First-principles data

amorphous 5:1:3 indium-gallium-zinc oxide, Zn atom (bonded to 3 O; to 4 O without the defect; 1.81 Å from the defect) at an O vacancy (charge 0; the missing O was bonded to 1 Ga and 2 Zn; nearest metals Ga at 1.6 Å, Zn at 1.7 Å, Zn at 1.8 Å, In at 3.0 Å and Ga at 3.4 Å) by HSE06 on r²SCAN geometries (remark: such values missed their lab check; a learned potential made the glass) → ⁶⁷Zn NMR quadrupolar coupling parameter C_Q -24.8 MHz
a-InGaZnO₄ at a low density of 5.24 g/cm³, Zn atom (neighbours O at 1.86 and 1.97 Å; H at 1.57 Å; nearest metal Ga at 2.99 Å; 1.57 Å from the defect) at an O vacancy holding one H (charge -1; as H on metal; the missing O was bonded to 1 In and 2 Zn; nearest metals In at 1.7 Å, Zn at 1.8 Å, Zn at 1.9 Å, Zn at 2.5 Å and Zn at 3.2 Å) by LAK on r²SCAN geometries (remark: such values missed their lab check; a learned potential made the glass; metals trap two of the electrons, and in HSE06 such forms are almost never as stable as charge +1) → ⁶⁷Zn NMR quadrupolar coupling parameter C_Q 52.3 MHz, asymmetry parameter of the nuclear quadrupole interaction 0.52
amorphous In-Zn oxide (In:Zn = 1:3), Zn atom (bonded to 4 O; 3.94 Å from the defect) at an O vacancy (charge 0; the missing O was bonded to 3 In and 1 Zn; nearest metals In at 2.0 Å, In at 2.0 Å, In at 2.7 Å, Zn at 2.7 Å and Zn at 2.9 Å) by r2SCAN meta-GGA (remark: such values missed their lab check; a learned potential made the glass; it may ionize in a larger cell) → ⁶⁷Zn NMR quadrupolar coupling parameter C_Q -11.6 MHz, asymmetry parameter of the nuclear quadrupole interaction 0.81
amorphous 1:3:2 indium-gallium-zinc oxide, Zn atom (bonded to 4 O; to 5 O without the defect; 2.04 Å from the defect) at an O vacancy (charge 0; the missing O was bonded to 1 Ga and 3 Zn; nearest metals Zn at 1.4 Å, Ga at 1.6 Å, Zn at 2.0 Å, Zn at 2.0 Å and Ga at 3.1 Å) by r2SCAN meta-GGA (remark: such values missed their lab check; a learned potential made the glass) → ⁶⁷Zn NMR quadrupolar coupling parameter C_Q 24.5 MHz, asymmetry parameter of the nuclear quadrupole interaction 0.79
amorphous oxide of In and Zn in the atomic ratio 2:1, Zn atom (bonded to 5 O at 1.96 to 2.35 Å), quenched structure 2, no defects by r²SCAN with semicore states (remark: such values missed their lab check; a learned potential made the glass) → ⁶⁷Zn NMR quadrupolar coupling parameter C_Q 13.0 MHz
amorphous 1:3:6 indium-gallium-zinc oxide, Zn atom (bonded to 5 O; 2.60 Å from the defect) at interstitial H (charge +1; as a hydroxyl; nearest metals Zn at 2.4 Å, Ga at 2.4 Å, Ga at 2.5 Å, Ga at 2.5 Å and Zn at 2.6 Å) by r2SCAN meta-GGA (remark: such values missed their lab check; a learned potential made the glass; includes a lasting rearrangement of the glass) → ⁶⁷Zn NMR quadrupolar coupling parameter C_Q 21.0 MHz, asymmetry parameter of the nuclear quadrupole interaction 0.70
amorphous 1:1:4 indium-gallium-zinc oxide, Zn atom (bonded to 4 O; 3.62 Å from the defect) at interstitial H (charge -1; as H on metal; nearest metals Zn at 1.7 Å, In at 2.0 Å, Zn at 2.4 Å, Zn at 3.1 Å and Ga at 3.3 Å) by HSE06 on r²SCAN geometries (remark: such values missed their lab check; a learned potential made the glass; usually not the lowest form at this charge) → ⁶⁷Zn NMR quadrupolar coupling parameter C_Q 27.8 MHz
amorphous 1:1:2 indium-gallium-zinc oxide, Zn atom (bonded to 4 O at 1.91 to 2.04 Å), quenched structure 3, no defects by LAK on r²SCAN geometries (remark: such values missed their lab check; a learned potential made the glass) → ⁶⁷Zn NMR quadrupolar coupling parameter C_Q 19.3 MHz
amorphous oxide of In and Zn in the atomic ratio 1:2, Zn atom (bonded to 4 O; 3.87 Å from the defect) at an O vacancy holding one H (charge -1; as H on metal; the missing O was bonded to 4 In; nearest metals In at 1.9 Å, In at 2.2 Å, In at 2.3 Å, In at 2.7 Å and Zn at 2.9 Å) by HSE06 on r²SCAN geometries (remark: such values missed their lab check; a learned potential made the glass; it may ionize in a larger cell; metals trap two of the electrons, and in HSE06 such forms are almost never as stable as charge +1) → ⁶⁷Zn NMR quadrupolar coupling parameter C_Q -17.7 MHz
amorphous Ga-Zn oxide (Ga:Zn = 1:1), Zn atom (bonded to 4 O; 2.92 Å from the defect) at an O vacancy holding one H (charge -1; as H on metal; the missing O was bonded to 2 Ga and 2 Zn; nearest metals Ga at 1.3 Å, Zn at 1.8 Å, Zn at 2.1 Å, Zn at 3.2 Å and Zn at 3.4 Å) by HSE06 on r²SCAN geometries (remark: such values missed their lab check; a learned potential made the glass; metals trap two of the electrons, and in HSE06 such forms are almost never as stable as charge +1) → ⁶⁷Zn NMR quadrupolar coupling parameter C_Q -30.7 MHz
amorphous 4:2:3 indium-gallium-zinc oxide, Zn atom (bonded to 5 O at 1.99 to 2.37 Å), quenched structure 2, no defects by r²SCAN with semicore states (remark: such values missed their lab check; a learned potential made the glass) → ⁶⁷Zn NMR quadrupolar coupling parameter C_Q -13.4 MHz
amorphous oxide of In and Zn in the atomic ratio 1:5, Zn atom (bonded to 4 O; 1.91 Å from the defect) at an O vacancy (charge +2; the missing O was bonded to 4 Zn; nearest metals Zn at 1.9 Å, Zn at 2.0 Å, Zn at 2.1 Å, Zn at 2.5 Å and Zn at 2.9 Å) by r2SCAN meta-GGA (remark: such values missed their lab check; a learned potential made the glass) → ⁶⁷Zn NMR quadrupolar coupling parameter C_Q 20.8 MHz, asymmetry parameter of the nuclear quadrupole interaction 0.88
amorphous 2:1:2 indium-gallium-zinc oxide, Zn atom (bonded to 4 O; 3.13 Å from the defect) at interstitial H (charge -1; as H on metal; nearest metals In at 1.9 Å, In at 2.0 Å, Zn at 3.1 Å, Zn at 3.2 Å and In at 3.3 Å) by LAK on r²SCAN geometries (remark: such values missed their lab check; a learned potential made the glass; the structure isn't a minimum in HSE06; usually not the lowest form at this charge) → ⁶⁷Zn NMR quadrupolar coupling parameter C_Q -20.9 MHz
amorphous 2:1:1 indium-gallium-zinc oxide, Zn atom (bonded to 5 O; 2.34 Å from the defect) at interstitial H (charge +1; as a hydroxyl; nearest metals Zn at 2.3 Å, Zn at 2.3 Å, In at 2.6 Å, Ga at 2.8 Å and In at 3.0 Å) by r2SCAN meta-GGA (remark: such values missed their lab check; a learned potential made the glass) → ⁶⁷Zn NMR quadrupolar coupling parameter C_Q 8.9 MHz, asymmetry parameter of the nuclear quadrupole interaction 0.56
amorphous 5:1:6 indium-gallium-zinc oxide, Zn atom (bonded to 4 O at 1.93 to 2.00 Å), quenched structure 3, no defects by LAK on r²SCAN geometries (remark: such values missed their lab check; a learned potential made the glass) → ⁶⁷Zn NMR quadrupolar coupling parameter C_Q 22.7 MHz
amorphous 2:1:3 indium-gallium-zinc oxide, Zn atom (bonded to 4 O; 3.62 Å from the defect) at an O vacancy holding one H (charge -1; as H on metal; the missing O was bonded to 2 In, 1 Ga and 1 Zn; nearest metals In at 2.1 Å, Zn at 2.1 Å, Ga at 2.1 Å, In at 2.2 Å and Zn at 3.3 Å) by HSE06 on r²SCAN geometries (remark: such values missed their lab check; a learned potential made the glass; metals trap two of the electrons, and in HSE06 such forms are almost never as stable as charge +1; includes a lasting rearrangement of the glass) → ⁶⁷Zn NMR quadrupolar coupling parameter C_Q -22.6 MHz